First-principles data

Ag2CdZn3Ga2S8 (P1) by r2SCAN -> electronic permittivity 5.74, ionic permittivity 3.02, refractive index 2.40, birefringence 0.031, reflectance below the gap 0.169, electronic polarisability 49.7 Å³ per formula unit
ZnGa2SiAs4 (I-42m) by r2SCAN -> electronic permittivity 11.3, ionic permittivity 1.87, refractive index 3.36, birefringence 0.020, reflectance below the gap 0.293, electronic polarisability 32.7 Å³ per formula unit